DFT results

Calculations on the (001) surface of Al2VO5 in Cmcm (14.3 Å film) with r²SCAN-L yield a DOS within ~0.2 eV of EF of 0.122 states/eV per atom, a spin polarization ratio near the Fermi energy of 100 % and a maximum site-projected spin moment of 1.047 μ_B.
With DFT (r2SCAN), we obtain for CrTaC2(110) surface in #123 (thickness t = 6.5 Å) a DOS within ~0.2 eV of EF of 0.513 states/eV per atom, a spin polarization ratio near the Fermi energy of 58.42 % and a maximum site-projected spin moment of 2.501 μ_B.
With DFT (r2SCAN), we obtain for Rh3Sn(100) surface in #139 (thickness t = 7.9 Å) a DOS within ~0.2 eV of EF of 0.923 states/eV per atom.
Calculations on Ag5Sn(100) surface in #12 (thickness t = 9.5 Å) with r²SCAN+SOC (remark: doubtful) yield a DOS within ~0.2 eV of EF of 0.339 states/eV per atom.
With r²SCAN+rVV10, we obtain for Ag3Sn in #194 a DOS within ~0.2 eV of EF of 0.263 states/eV per atom.
Calculations on SrScSn(100) surface in #129 (thickness t = 7.2 Å) with DFT (PBEsol) yield a DOS within ~0.2 eV of EF of 1.493 states/eV per atom.
With r²SCAN+SOC, we obtain for the (100) surface of Y2PdGe2 in P4/mbm (13.5 Å film) a DOS within ~0.2 eV of EF of 0.538 states/eV per atom.
Calculations on Heusler MnRh2Al with DFT (r2SCAN) yield a DOS within ~0.2 eV of EF of 0.588 states/eV per atom, an average Fermi velocity of 3.131 10⁵ m/s, a spin polarization ratio near the Fermi energy of 61.57 % and a maximum site-projected spin moment of 3.836 μ_B.
Calculations on Cr8Ru(110) surface in #139 (thickness t = 18.1 Å) with DFT (r2SCAN) yield a DOS within ~0.2 eV of EF of 0.983 states/eV per atom.
With mBEEF, we obtain for Pt2NiSi4(11-20) surface in #166 (thickness t = 9.4 Å) a DOS within ~0.2 eV of EF of 0.417 states/eV per atom.
With DFT (PBEsol), we obtain for MgSc4Al5(110) surface in #123 (thickness t = 6.7 Å) a DOS within ~0.2 eV of EF of 0.807 states/eV per atom.
With optB88-vdW, we obtain for Ta2Nb2C3(10-11) surface in #166 (thickness t = 10.7 Å) (remark: doubtful: the cells may differ in a second way, such as a distortion that only some of them made, so their differences needn't come from the stated change) a DOS within ~0.2 eV of EF of 0.427 states/eV per atom.
Calculations on CaZr4Zn5(110) surface in #123 (thickness t = 9.5 Å) with DFT (PBEsol) yield a DOS within ~0.2 eV of EF of 0.885 states/eV per atom.
With WC, we obtain for the (110) surface of Pt in I4/mmm (16.6 Å film) a DOS within ~0.2 eV of EF of 1.216 states/eV per atom.
Calculations on CaNi4Si6(001) surface in #121 (thickness t = 8.4 Å) with r²SCAN+rVV10 (remark: doubtful) yield a DOS within ~0.2 eV of EF of 0.398 states/eV per atom.
Calculations on CaScSb in #139 with DFT (PBEsol) yield a DOS within ~0.2 eV of EF of 1.190 states/eV per atom.
Calculations on a (001) slab of Pd4Ni (around 9 Å thick, {100} surface in the parent cubic setting, substitutional Li on the outermost Pd sites) with PBEsol+SOC yield a DOS within ~0.2 eV of EF of 0.961 states/eV per atom, a maximum site-projected spin moment of 0.547 μ_B and a max. abs. orbital moment on a single atom of 0.053 μ_B.
With DFT (LDA), we obtain for SrIrIn2(001) surface in #63 (thickness t = 12.1 Å) a DOS within ~0.2 eV of EF of 0.594 states/eV per atom.
With DFT (r2SCAN), we obtain for Sc4IrCu2In(11-20) surface in #166 (thickness t = 9.3 Å) a DOS within ~0.2 eV of EF of 0.750 states/eV per atom.
Calculations on the (100) surface of InAu2Sb in Pmmn (6.6 Å film) with r²SCAN+rVV10 yield a DOS within ~0.2 eV of EF of 0.304 states/eV per atom.
With N12, we obtain for the (110) surface of Ta2Nb5 in I4/mmm (11.6 Å film) a DOS within ~0.2 eV of EF of 1.430 states/eV per atom.
Calculations on Fe5Co2(10-11) surface in #166 (thickness t = 10.1 Å) with DFT (r2SCAN) yield a DOS within ~0.2 eV of EF of 0.540 states/eV per atom, a spin polarization ratio near the Fermi energy of -45.06 % and a maximum site-projected spin moment of 3.092 μ_B.
Calculations on YbRu2Ge2(100) surface in #139 (thickness t = 10.5 Å) with hybrid DFT (HSE06) (remark: doubtful) yield a DOS within ~0.2 eV of EF of 0.307 states/eV per atom.
Calculations on a (100) film of CoZnSn (about 10 Å thick (on the ordered crystal's own axes), with Cu for the outermost Co) with hybrid DFT (HSE06) (remark: doubtful: a missing or small moment may come from starting with too little spin, or none) yield a DOS within ~0.2 eV of EF of 0.385 states/eV per atom.
Calculations on CuIn6Sb2(10-10) surface in #189 (thickness t = 6.8 Å) with DFT (LDA) yield a DOS within ~0.2 eV of EF of 0.416 states/eV per atom.
Calculations on HfTiPdCu in P4mm with DFT (r2SCAN) yield a DOS within ~0.2 eV of EF of 0.527 states/eV per atom.
With DFT (PBEsol), we obtain for TaPd2 in #139 a DOS within ~0.2 eV of EF of 0.519 states/eV per atom and an average Fermi velocity of 3.996 10⁵ m/s.
Calculations on RuAl6Si2(10-10) surface in #189 (thickness t = 5.8 Å) with HISS yield a DOS within ~0.2 eV of EF of 0.244 states/eV per atom.
Calculations on V11Mo(001) surface in #71 (thickness t = 12.6 Å) with hybrid DFT (HSE06) yield a DOS within ~0.2 eV of EF of 1.112 states/eV per atom.
Calculations on Au5Cu3(110) surface in #123 (thickness t = 10.0 Å) with hybrid DFT (HSE06) yield a DOS within ~0.2 eV of EF of 0.195 states/eV per atom.
Calculations on Au13Cu2(110) surface in #2 (thickness t = 7.9 Å) with r²SCAN+SOC yield a DOS within ~0.2 eV of EF of 0.281 states/eV per atom.
Calculations on Sc5ZrP6(010) surface in #12 (thickness t = 11.1 Å) with BEEF-vdW yield a DOS within ~0.2 eV of EF of 0.251 states/eV per atom.